First-principles data

Ir2NiSn (space group P4/mmm) was studied in DFT (LDA), where its average DOS within approximately ±0.2 eV of the Fermi level equals 0.844 states/eV per atom, its average v_F equals 3.341 10⁵ m/s, its Voigt–Reuss–Hill shear modulus equals 112.8 GPa, its VRH Young's modulus equals 296.9 GPa, its C11 equals 403.6 GPa and its C12 equals 184.4 GPa. Within DFT-PBEsol, LuScSb (space group I4/mmm) (remark: without LO-TO splitting) is found to have a highest optical phonon frequency at Γ of 253 cm^-1. B5Al3PSb7 (space group Pmm2) was studied in PET-OMAD-S (machine-learned potential), where its average volume per atom equals 20.7 Å³ per atom. Within HSE12s, Ti₅Rh₃ (space group Im3̄m) is found to have an average volume per atom of 14.7 Å³ per atom.